With optB88-vdW//rev-vdW-DF2, we obtain for the elementary step CH3N(CH2)NH2* + * → CH3N(CH)NH2* + H* on Co(0001) (remark: not checked against measurements) an energy of reaction with all species adsorbed separately of -0.04 eV.
Calculations on the reaction N-H* + HfCl4 → N-HfCl3* + HCl at a full inhibitor layer of butanal (bound by butanal → C4H8O*; 0.9 per nm²) on amorphous Si3N4 with 4.3 NH2 and 4.3 NH per nm² (1.16 nm² cell) with HSE06-D3(BJ)//r2SCAN+rVV10 (remark: not checked against measurements; its edge-sharing tetrahedra may be unusually reactive; one patch of a glass that a learned potential made; the slab has a lower form) yield an E(adsorbed products) − E(separated reactants) of -1.45 eV and an overall reaction energy, separated reactants to separated products of -1.00 eV.
Calculations on the etch step *WO + *Cl → WOCl(g) (the W is an adatom, and takes Cl from the terrace) on W(110) with 3.5 Cl per nm² on its terrace (1.13 nm² cell) with r2SCAN+rVV10 (remark: not checked against measurements; the open-shell product is less sure) yield a reaction energy including product desorption of 5.88 eV, an energy of the desorbed gaseous product relative to its adsorbed state of 6.66 eV and a desorption energy of the gas-phase product from its most stable adsorbed configuration found of 6.73 eV.
Calculations on the reaction H* + H* → H2(g) (recombinative desorption) at neighbouring atoms of two dimers in one row (Si-H and Si-H) on H-passivated Si(001)-(2×1) with a single C atom in the closest equivalent top-layer position that has no bond to the reaction site (2.36 nm² surface cell) with HSE06-D3(BJ)//r2SCAN+rVV10 (remark: not checked against measurements) yield a ΔE_rxn (separated products) of 2.30 eV, a pre-desorption reaction energy (to adsorbed products) of 2.22 eV and an energy needed to release the adsorbed product into the gas phase of 0.08 eV.